Calculated properties

compound  system  theory  remark  result
the aqueous cleavage of the Mo-O bond of MoO2(OH)-OMoO2OH (a cluster model of MoO3) by HO2⁻ (keeping its O-O bond)  3 further explicit waters, etchant at 1 mol/L, a path on which the metal first binds the new group  ωB97M-V/SMD//B3LYP-D4  this method missed its lab check; includes the metal's uptake of water; the metal may hold too few waters; forms with a further bridge, which can be much lower, were left out  relative Gibbs energy of the pre-reactive complex (25 °C, separated reactants as zero) -78.6 kJ/mol; ΔG for forming the first intermediate, with the bond unbroken and a new non-water ligand on the metal, from the separate reactants at 25 °C -79.5 kJ/mol; ΔG‡(TS2, H transfer) measured from the separated reactants at 25 °C -62.9 kJ/mol; ΔG(IM2) relative to isolated reactants (bond unbroken, new metal-bound group other than H₂O, T = 25 °C) -97.0 kJ/mol; Gibbs energy ΔG of the Mo–O bond-breaking transition state TS3 at 25 °C referenced to infinitely separated reactants -46.4 kJ/mol
reaction of the OH⁻ anion with SiF3–OSiH3 (model compound for SiO2) that cleaves the Si–O linkage in water  plus 2 explicit H2O, etchant conc. 1 M, proceeding associatively  PBE0-D3(BJ)/SMD//B3LYP-D4  this method missed its lab check  relative Gibbs energy of the pre-reactive complex (25 °C, separated reactants as zero) 33.4 kJ/mol; Gibbs energy change from the separated reactants to the first intermediate (adduct) at 25 °C -80.6 kJ/mol; Gibbs free energy of TS2 (Si–O bond formation) relative to the separated reactants at 25 °C -45.8 kJ/mol; free energy of intermediate 2 (an adduct) with respect to the isolated reactants at 25 °C -45.0 kJ/mol; ΔG‡(TS3) relative to separated reactants (Si–O scission + 2 H transfers, 25 °C) -11.5 kJ/mol; relative free energy of the product complex (PC) at 25 °C, with the sum of the isolated reactants set to zero -79.4 kJ/mol
HF-mediated Si–Ge bond scission in the SiGe model cluster Si(GeH3)(OH)F-GeH3 in water  plus 3 explicit H2O, etchant conc. 1 M, proceeding associatively  PBE0-D3(BJ)/SMD//B3LYP-D4  this method missed its lab check  relative Gibbs energy of the pre-reactive complex (25 °C, separated reactants as zero) 13.7 kJ/mol; ΔG_TS1 vs. isolated reactants (Si–F bond making plus 2 H transfers, T = 25 °C) 40.2 kJ/mol; Gibbs energy change from the separated reactants to the first intermediate (adduct) at 25 °C 27.9 kJ/mol; Gibbs energy at 25 °C of the second transition state, where the silicon–germanium bond breaks, referenced to infinitely separated reactants 64.3 kJ/mol; Gibbs free energy of the second intermediate (bond cleaved, new group on the central atom) relative to the separated reactants at 25 °C 42.7 kJ/mol; relative free energy of the product complex (PC) at 25 °C, with the sum of the isolated reactants set to zero -77.3 kJ/mol
the aqueous cleavage of the Ti-O bond of Ti(OH)3-OTi(OH)3 (a cluster model of TiO2) by F⁻  1 further explicit water, etchant at 1 mol/L, a path on which the metal first binds the new group  r2SCAN-D4/SMD//B3LYP-D4  this method missed its lab check; includes the metal's uptake of water; the metal may hold too few waters; with so few waters the separated reactants lie too high, so the etchant seems too reactive; forms with a further bridge, which can be much lower, were left out  relative Gibbs energy of the pre-reactive complex (25 °C, separated reactants as zero) -45.2 kJ/mol; ΔG‡(TS1) vs. separated reactants (Ti–F formation, 25 °C) -26.2 kJ/mol; G(intermediate) − G(separated reactants) at 25 °C (bond intact, new non-aqua ligand on the metal) -59.3 kJ/mol; Gibbs energy at 25 °C of the second transition state, where the titanium–oxygen bond breaks, referenced to infinitely separated reactants -17.4 kJ/mol; relative free energy of the product complex (PC) at 25 °C, with the sum of the isolated reactants set to zero -29.1 kJ/mol